DFT results

MgZnO2 [R-3m] was studied in rigid-ion Morse (force field), where its lowest Γ-point phonon frequency excluding acoustic modes (imaginary reported as negative) equals 123.3 cm-1.
Within LDA, vacancy-ordered double perovskite Cs₂TeCl₆ (+1% (001) biaxial strain) (remark: doubtful) is found to have a reciprocal of the direction-averaged inverse hole effective mass of 2.625 m_0.
Sr₂RuSnO₆ [P4/mbm] was studied in LAK, where its net magnetic moment μ equals 0.20 μB/atom.
W4S3Se4Te [P3m1] (at 1.5 GPa) was studied in rev-vdW-DF2, where its mean atomic volume equals 19.5 Å³ per atom.
Within PBEsol, Ga₆SbPSe₄ [C2/m] (cell parameters taken from Ga₆SbPTe₄) is found to have an electronic density of states near the Fermi level (within about 0.4 eV) of 0.342 states/eV per atom.
V₂O₅ [P-1] was studied in HSE06, where its theoretical energy gap equals 3.31 eV. In the lab, V2O5 (Pmmn) shows a band gap of 2.23 eV.
Within GFN1-xTB (tight binding), CuPt-ordered In₂PAs (+1.5% (10-10) biaxial strain) is found to have a strain energy per atom of 3.277 meV per atom and a ⟨σ∥⟩ (tension positive) of 1.288 GPa.
Within PBEsol, Mg3HgTe4 [R3m] (on the lattice of Cd3HgTe4) is found to have a mean nearest-neighbour (NN) spacing of 2.814 Å and an avg. NN distance at the Mg site (4 neighbors) of 2.813 Å.
Within PET-OMat-S (machine-learned potential), a two-dimensional crystal of NbS₂ (+1% equibiaxial in-plane strain) is found to have a strain energy per atom of 2.657 meV per atom and a mean in-plane stress (σxx + σyy)/2 (negative in compression) of 1.286 N/m.
Within GFN1-xTB (tight binding), WMoSe₄ [P-6m2] (+2% biaxial strain parallel to (0001), zero out-of-plane strain) (remark: doubtful: it relaxed to a cell whose proportions differ from the given one's by over 8%; without LO-TO splitting) is found to have a highest phonon wavenumber at q = 0 (without LO–TO splitting) of 296 cm-1.
Within PBE, TaWMo₂P₄ [Pmm2] is found to have an E_form of -0.67 eV per atom.
CaPbTe₂ [P4/mmm] (+2.4% (001) biaxial strain) was studied in TPSS, where its mean atomic volume equals 35.5 Å³ per atom.